Relaxed structures from a DFT study of interstitial O near the interface of monoclinic HfO2(001) on amorphous SiO2

They can include metastable forms and reference structures, such as a clean host or a free molecule. Learned potentials proposed many of the starting structures, and made any amorphous part.

A periodic cell (Hf100O357Si78, charge -1, net moment 1 μB), relaxed in HSE06:
535
Lattice="11.5873 11.5557 0 -11.3424 11.5557 0 0 0 26.6217" pbc="T T T"
O -0.942 1.815 0.07
O 0.527 4.074 0.052
O 2.895 8.654 0.09
O -3.514 8.825 0.11
O 7.95 8.863 0.11
O -7.99 11.321 0.095
O 3.502 11.346 0.116
O -0.831 13.38 0.114
O 0.659 15.636 0.061
O 3.006 20.199 0.094
O 1.209 6.737 0.21
O 7.592 11.944 0.231
O 1.296 18.292 0.217
O -5.183 15.713 0.312
O 6.338 15.723 0.379
O -1.839 5.285 0.534
O 0.599 9.308 0.513
O -8.563 13.851 0.504
O 2.905 13.868 0.534
O -1.699 16.847 0.536
O 0.719 20.863 0.51
Hf 5.766 11.444 0.627
O -3.884 11.812 0.632
O -6.016 7.034 0.74
Hf -5.775 11.394 0.709
O 5.481 7.031 0.779
Hf 3.572 6.793 0.947
Hf -1.459 9.009 0.976
Hf 3.674 18.339 0.968
Hf -1.324 20.563 0.992
Hf 0.775 2.222 1.227
Hf 9.198 12.267 1.245
Hf 0.918 13.788 1.234
Hf -3.657 4.417 1.345
Hf -3.587 16.055 1.258
Hf -2.217 12.348 1.416
Hf 4.894 14.747 1.445
Hf -6.616 14.751 1.389
Hf 0.143 5.591 1.58
Hf -9.047 10.1 1.556
Hf 2.428 10.105 1.56
Hf 0.255 17.139 1.597
Hf -4.636 7.955 1.688
Hf 6.832 8.039 1.694
O 3.622 4.91 1.752
O -10.127 11.872 1.775
O 1.327 11.869 1.786
O 8.486 14.138 1.817
O -3.028 14.248 1.818
O 3.78 16.466 1.789
O -5.579 9.71 1.897
O 5.851 9.773 1.881
O -0.821 7.356 2.008
O -0.707 18.907 2.011
O 5.554 12.96 2.339
O -1.339 10.688 2.403
O 10.159 10.725 2.372
O -5.863 13.01 2.363
O 0.918 3.779 2.536
O -3.721 6.133 2.497
O -3.594 17.741 2.465
O 3.294 8.35 2.568
O -8.169 8.353 2.567
O 1.037 15.333 2.552
O -0.635 1.749 2.74
O -2.839 8.655 2.724
O 8.635 8.699 2.723
O -0.514 13.299 2.748
O 1.677 6.269 2.829
O 3.814 10.943 2.845
O -7.572 10.955 2.766
O 7.934 11.827 2.819
O -5.035 15.583 2.828
O 1.812 17.825 2.82
O 6.488 15.454 2.902
O -1.114 5.133 3.216
O -7.79 14.41 3.222
O 3.666 14.411 3.242
O -1.012 16.674 3.237
O 1.245 9.731 3.266
O -3.195 12.115 3.291
O 1.388 21.293 3.265
O -5.576 7.548 3.491
O 5.909 7.608 3.509
Hf -11.139 11.555 3.646
Hf 2.624 4.617 3.693
Hf -1.96 6.968 3.716
Hf -6.611 9.325 3.746
Hf 0.346 11.554 3.659
Hf 7.406 13.61 3.682
Hf -4.196 13.849 3.69
Hf 2.75 16.176 3.707
Hf -1.855 18.538 3.716
Hf 4.836 9.364 3.76
Hf -7.37 12.602 4.026
Hf 4.097 12.614 4.036
Hf -0.598 3.358 4.146
Hf 1.773 7.931 4.129
Hf -2.793 10.297 4.101
Hf 8.64 10.377 4.121
Hf 1.889 19.49 4.135
Hf -5.128 5.623 4.2
Hf -0.483 14.911 4.164
Hf -5.028 17.253 4.172
O -2.621 3.194 4.429
O -9.39 12.332 4.403
O 2.054 12.356 4.423
O 4.32 5.401 4.474
O -4.8 10.017 4.466
O 6.633 10.076 4.487
O -2.485 14.593 4.512
O 4.454 16.928 4.497
O -0.235 7.559 4.576
O -0.11 19.111 4.563
O -0.916 10.559 5.05
O 8.72 12.379 4.997
O -5.476 12.864 5.034
O 5.974 12.858 5.039
O -0.76 22.056 5.03
O 1.324 3.649 5.098
O -3.236 5.959 5.136
O 1.426 15.199 5.111
O -3.132 17.47 5.115
O -7.818 8.246 5.159
O 3.642 8.249 5.165
O -0.268 1.484 5.327
O -7.08 10.713 5.342
O -0.19 13.028 5.347
O 2.069 6.085 5.42
O -2.504 8.399 5.38
O 4.351 10.713 5.376
O -4.741 15.326 5.382
O 2.195 17.63 5.415
O -2.4 19.897 5.353
O 6.725 15.386 5.479
O 1.36 8.978 5.917
O -3.181 11.301 5.925
O -7.738 13.602 5.892
O 3.72 13.608 5.914
O 1.49 20.516 5.925
O -0.951 4.394 5.951
O -0.847 15.939 5.965
O -5.506 6.599 6.055
O 5.956 6.56 6.059
O 8.295 10.828 6.237
Hf 1.6 1.739 6.275
Hf -2.976 4.082 6.347
Hf -0.612 8.624 6.347
Hf 6.223 10.936 6.348
Hf -5.182 10.964 6.29
Hf 1.72 13.303 6.289
Hf -2.865 15.615 6.343
Hf -0.511 20.213 6.32
Hf 3.928 6.359 6.377
Hf 4.059 17.915 6.375
Hf -8.361 9.656 6.739
Hf -1.438 11.98 6.711
Hf 9.982 12.03 6.666
Hf -6.026 14.307 6.713
Hf 5.452 14.319 6.721
Hf 0.777 5.069 6.785
Hf -3.768 7.356 6.791
Hf 3.089 9.65 6.752
Hf 0.888 16.639 6.792
Hf -3.648 18.902 6.784
O -9.32 11.448 7.038
O 4.357 4.529 7.139
O 6.592 9.048 7.082
O -4.747 9.131 7.11
O 2.129 11.448 7.052
O -2.377 13.792 7.135
O -0.147 6.863 7.245
O 9.118 13.855 7.179
O 4.479 16.093 7.157
O -0.042 18.425 7.232
O -0.589 10.284 7.649
O -0.465 21.85 7.637
O 1.651 3.361 7.711
O -5.136 12.607 7.658
O 6.344 12.602 7.661
O 1.767 14.921 7.722
O -2.894 5.666 7.781
O -7.464 7.962 7.768
O 3.98 7.955 7.78
O -2.778 17.213 7.771
O 0.104 1.303 7.93
O -6.679 10.522 7.93
O 2.448 5.915 8.046
O -2.109 8.197 8.04
O 4.771 10.527 7.951
O 0.223 12.852 7.957
O -4.325 15.18 7.992
O 7.137 15.189 8.035
O 2.566 17.48 8.043
O -2.009 19.766 8.02
O 1.993 9.301 8.517
O -2.52 11.638 8.521
O -7.067 13.984 8.534
O 2.133 20.865 8.507
O -0.312 4.712 8.621
O 9.003 11.708 8.558
O 4.407 13.991 8.551
O -0.193 16.274 8.624
O -4.804 7.039 8.685
O 6.671 7.032 8.706
Hf -5.801 8.809 8.938
Hf -10.397 11.119 8.851
Hf 1.085 11.12 8.879
Hf -3.436 13.426 8.898
Hf 8.04 13.456 8.924
Hf 3.316 4.203 8.969
Hf 5.656 8.788 8.95
Hf 3.441 15.768 8.975
Hf -1.235 6.513 9.07
Hf -1.119 18.084 9.054
Hf 9.377 9.87 9.32
Hf -6.649 12.151 9.281
Hf 4.823 12.164 9.298
Hf 0.152 2.895 9.365
Hf -4.37 5.212 9.446
Hf -2.09 9.835 9.359
Hf 0.277 14.458 9.373
Hf -4.247 16.756 9.435
Hf 2.605 19.118 9.446
Hf 2.483 7.551 9.457
O -4.075 9.535 9.735
O 7.381 9.585 9.68
O -8.644 11.813 9.661
O 2.827 11.817 9.676
O -1.825 2.459 9.898
O 0.524 7.103 9.933
O -1.71 13.998 9.87
O -6.254 16.444 9.863
O 5.212 16.454 9.874
O 0.644 18.668 9.916
O -0.214 10.137 10.207
O -0.093 21.688 10.196
O 2.012 3.176 10.303
O -4.762 12.397 10.254
O 6.705 12.412 10.266
O 2.138 14.736 10.313
O -2.508 5.391 10.416
O -7.047 7.74 10.393
O 4.416 7.728 10.4
O -2.388 16.937 10.4
O 0.456 0.993 10.536
O -6.331 10.229 10.512
O 5.132 10.225 10.52
O -4.01 14.842 10.53
O 2.827 5.595 10.639
O 0.583 12.551 10.553
O 7.461 14.859 10.562
O 2.947 17.158 10.638
O -1.772 7.919 10.739
O -1.657 19.466 10.724
O 2.108 8.837 11.113
O 8.965 10.945 11.136
O -2.5 10.954 11.141
O -7.031 13.178 11.065
O 4.437 13.179 11.083
O 2.225 20.393 11.107
O -0.212 3.881 11.259
O -0.096 15.428 11.257
O -4.759 6.129 11.531
Hf -9.03 12.764 11.512
Hf 2.438 12.767 11.531
O -4.634 17.659 11.523
Hf -2.247 3.632 11.602
Hf 4.705 5.917 11.625
Hf -4.407 10.455 11.602
Hf 7.057 10.463 11.585
Hf -2.131 15.185 11.581
Hf 4.824 17.487 11.628
Hf 0.115 8.253 11.714
Hf 0.227 19.81 11.698
Hf -0.715 11.534 11.831
Hf 10.748 11.531 11.819
Hf -5.22 13.752 11.79
Hf 6.25 13.761 11.809
Hf -7.623 9.469 11.893
Hf 3.849 9.466 11.906
Hf 1.549 4.59 12.03
Hf 1.672 16.149 12.029
O 7.495 8.744 12.33
O -8.445 11.145 12.347
Hf -3.052 7.031 12.382
O -3.936 8.761 12.383
O 3.02 11.142 12.355
Hf -2.935 18.583 12.362
O -6.34 15.406 12.492
O 5.127 15.414 12.503
O 1.462 6.873 12.575
O 1.574 18.431 12.569
O -0.45 9.841 12.716
O -0.331 21.396 12.707
O 2.534 2.886 12.843
O -1.712 13.204 12.8
O 9.754 13.201 12.803
O -4.146 12.227 12.879
O 7.323 12.225 12.884
O 2.657 14.447 12.853
O -7.473 7.716 13.001
O 4.002 7.709 13.008
O -3.735 14.626 13.038
O -2.116 4.947 13.103
O -6.013 10.503 13.086
O 5.458 10.508 13.086
O -10.66 12.208 13.144
O 7.734 14.625 13.064
O -2.004 16.5 13.085
O -0.978 7.072 13.182
O 0.808 12.207 13.156
O -0.867 18.626 13.169
O 3.286 5.387 13.274
O 3.399 16.951 13.272
Si -7.355 14.655 13.539
Si 4.112 14.661 13.547
Si 2.715 6.878 13.591
O -6.571 13.151 13.6
O 4.897 13.155 13.613
Si -3.102 13.261 13.641
Si 2.826 18.442 13.584
O 0.475 4.781 13.66
Si 8.368 13.254 13.652
O 0.587 16.337 13.652
Si -0.874 5.585 13.942
Si -0.766 17.138 13.928
Si -6.317 11.605 14.231
Si 5.154 11.604 14.235
O 1.599 9.814 14.271
O 1.716 21.379 14.266
O -3.386 6.928 14.368
O -3.274 18.502 14.352
Si -10.649 11.282 14.456
Si 0.82 11.273 14.464
O 2.299 7.397 15.07
O -7.546 11.047 15.076
O -0.681 11.013 15.069
O 3.924 11.04 15.076
O 10.78 11.022 15.063
O -7.46 15.061 15.055
O 4.007 15.073 15.061
O 2.412 18.962 15.063
O -3.154 13.238 15.265
O 8.318 13.224 15.277
O -5.216 11.806 15.384
O 6.252 11.8 15.391
O -1.048 5.38 15.543
Si 1.611 8.79 15.538
O -0.948 16.928 15.529
Si 1.725 20.355 15.533
O -2.502 9.103 15.576
O 8.956 9.115 15.568
O -9.836 11.963 15.706
O 1.633 11.952 15.713
Si -3.235 7.653 15.777
Si -3.12 19.22 15.765
O 0.067 8.637 15.962
Si -1.11 9.765 16.018
O 0.181 20.202 15.957
Si -0.995 21.331 16.013
Si -4.461 12.942 16.228
Si 7.008 12.936 16.236
Si -8.577 11.124 16.296
Si 2.897 11.116 16.299
O -4.693 7.848 16.422
O 6.767 7.859 16.419
O -5.352 14.294 16.437
O 6.117 14.29 16.438
Si -6.747 15.135 16.486
Si 4.725 15.134 16.49
O -9.024 9.599 16.677
O 2.452 9.59 16.681
O 4.761 5.155 16.775
O 4.9 16.708 16.783
O -2.435 6.878 16.988
O -2.318 18.441 16.971
Si -1.206 5.839 17.078
Si -1.095 17.395 17.063
O -1.219 10.314 17.516
O 10.236 10.322 17.512
O -7.817 14.523 17.517
O 3.652 14.519 17.516
O 0.154 6.557 17.581
O -6.894 7.709 17.648
O -7.947 11.878 17.564
O 3.53 11.872 17.564
O 0.271 18.108 17.555
O 4.577 7.703 17.664
O -4.14 12.333 17.69
O 7.321 12.329 17.701
Si -5.385 8.316 17.783
Si 6.086 8.311 17.791
Si 4.2 6.145 17.932
O -5.147 9.901 17.868
O 6.317 9.896 17.892
Si 4.319 17.706 17.923
O 2.623 5.993 18.138
O 2.74 17.548 18.107
O -1.44 4.669 18.219
O -1.33 16.232 18.211
Si -8.27 13.245 18.374
Si 3.197 13.239 18.37
O 1.5 1.714 18.706
Si -4.432 11.083 18.708
Si 7.032 11.083 18.724
O 1.623 13.256 18.695
Si 1.202 6.366 18.784
Si 1.321 17.921 18.757
Si -1.4 10.584 19.08
Si 10.066 10.587 19.079
O -4.821 7.699 19.185
O 6.661 7.682 19.184
O 4.983 5.652 19.254
O 5.083 17.227 19.26
O -2.997 10.691 19.368
O 8.47 10.694 19.379
O -0.605 11.931 19.454
O 10.863 11.934 19.452
O 1.329 7.719 19.636
O 1.45 19.275 19.606
Si -0.754 4.377 19.691
O 0.653 5.18 19.733
O -7.365 13.28 19.692
O 4.094 13.278 19.692
Si -0.631 15.933 19.676
O 0.775 16.737 19.711
Si 0.509 13.021 19.85
Si 0.387 1.468 19.859
O -0.716 9.388 19.936
O -5.512 11.389 19.865
O 5.956 11.395 19.883
O -0.59 20.944 19.93
O -0.442 2.834 20.006
O -0.318 14.389 19.982
Si -5.335 6.439 20.054
Si 6.147 6.422 20.054
O -4.097 5.455 20.311
O -3.958 16.997 20.32
O -9.64 10.121 20.446
Si 0.73 8.919 20.506
O 1.821 10.127 20.46
Si 0.858 20.468 20.49
Si -6.52 12.338 20.685
Si 4.942 12.348 20.693
O -1.683 4.865 20.922
O -1.546 16.41 20.922
O -10.154 12.547 21.206
O 1.309 12.558 21.201
Si -3.149 5.025 21.546
O -6.01 6.839 21.479
O 5.47 6.816 21.48
O -7.659 11.537 21.548
O -5.507 13.264 21.519
O 5.947 13.292 21.515
Si -9.262 11.227 21.583
Si 2.198 11.239 21.591
O 3.802 11.549 21.56
Si -3.011 16.556 21.551
O -6.111 15.745 21.979
O 5.338 15.772 21.992
O 0.702 20.012 22.039
O 0.56 8.476 22.057
O -3.589 15.135 22.139
O 7.861 15.164 22.144
Si -5.091 14.551 22.376
Si 6.36 14.576 22.378
Si 5.041 5.692 22.563
Si 5.149 17.278 22.57
O -3.18 6.213 22.666
O -3.039 17.729 22.689
O -9.738 10.588 23.013
O 1.714 10.609 23.023
O 3.551 5.82 23.103
O 3.659 17.413 23.111
Si 0.752 9.329 23.417
Si 0.884 20.865 23.401
O -5.462 5.861 23.847
O -5.33 17.372 23.847
O -5.276 14.034 23.905
O 6.177 14.046 23.903
O -0.561 21.34 23.916
Si -4.066 6.628 23.978
O -0.687 9.799 23.953
Si -3.937 18.14 23.992
O -4.344 8.188 24.245
O 7.131 8.143 24.256
O -1.181 12.242 24.34
O 10.284 12.227 24.308
O -0.177 2.958 24.398
O 1.711 4.702 24.375
O -0.083 14.523 24.43
O 1.832 16.233 24.36
O -3.176 10.416 24.507
O 8.291 10.375 24.453
Si 3.228 5.178 24.565
O 1.349 8.41 24.6
O -7.794 12.978 24.589
O 3.656 13.01 24.604
Si 3.334 16.751 24.563
O 1.465 19.953 24.597
O -0.767 5.463 24.764
Si 9.812 10.739 24.763
Si -1.647 10.758 24.809
O -0.629 17.039 24.767
Si -6.527 13.983 24.908
Si 4.927 14.017 24.907
O -7.203 15.438 24.926
O 4.276 15.479 24.916
Si 0.339 4.341 25.067
Si 0.463 15.903 25.076
Si -0.334 1.583 25.182
Si -0.223 13.152 25.224
O -3.309 6.041 25.277
Si -4.181 9.416 25.308
Si 7.281 9.402 25.283
O -3.187 17.556 25.305
O -10.187 12.586 25.649
O 3.484 6.226 25.704
O -5.509 10.2 25.731
O 5.934 10.156 25.694
O 1.277 12.619 25.694
O 3.551 17.783 25.722
Si -1.784 6.192 25.782
Si -1.651 17.755 25.786
O -1.305 7.691 26.022
Si -8.561 12.641 25.981
Si 2.915 12.666 26.01
O -1.206 19.263 26.017
Si 1.398 8.22 26.2
Si 1.512 19.767 26.198
O 9.979 10.73 26.381
O -1.482 10.754 26.423
O -6.125 13.386 26.377
O 5.321 13.435 26.38
